DFT results

cubic Nb<sub>4</sub>AlTe<sub>8</sub> (space group F-43m, cubic) (-1.5% biaxial strain in the (111) plane) was studied in DFT-r2SCAN, where its electronic DOS in a window of about ±0.4 eV centered on the Fermi energy equals 0.425 states/eV per atom.

monoclinic Ta<sub>2</sub>MoReS<sub>8</sub> (space group Cm, monoclinic) (+2.4% biaxial strain in the (100) plane, other dimensions held) was studied in DFT-PBEsol (remark: doubtful), where its electronic DOS in a window of about ±0.4 eV centered on the Fermi energy equals 0.234 states/eV per atom.

orthorhombic HfZr<sub>2</sub>SiS<sub>8</sub> (space group Pmm2, orthorhombic) (on the lattice of HfZr2TiS8) was studied in SCAN, where its electronic DOS in a window of about ±0.4 eV centered on the Fermi energy equals 0.307 states/eV per atom.

trigonal Hf<sub>4</sub>SSe<sub>5</sub>Te<sub>2</sub> (space group P3m1, trigonal) was studied in DFT-PBE, where its electronic DOS in a window of about ±0.4 eV centered on the Fermi energy equals 0.156 states/eV per atom.